Within DFT (r2SCAN), CaCu5-type EuCu5 is found to have a permittivity at 633 nm (ε1) of -8.3 and a permittivity at 633 nm (ε2) of 10.
Cs2ReI4Cl2 (C2/m) was studied in r²SCAN+rVV10, where its distance to the next valence band of its spin equals 0.02 eV.
Within DFT (r2SCAN), BaCaMgF6 (P-31c, No. 163) is found to have a field gradient Vzz (F) of 2.07 ×10²¹ V/m² and a field gradient's asymmetry (F) of 0.64.
Within r²SCAN+rVV10, Cs2Ge3Br8 (C2/m, No. 12) is found to have an electrons per atom (filled shells, Cs 5p) of 6.0, a band centre from the valence band top (filled shells, Cs 5p) of -7.49 eV, an electrons per atom (filled shells, Ge 4s) of 2.0, a band centre from the valence band top (filled shells, Ge 4s) of -5.94 eV, an electrons per atom (filled shells, Ge 4p) of 1.6 and an electrons per atom (filled shells, Br 4p) of 5.4.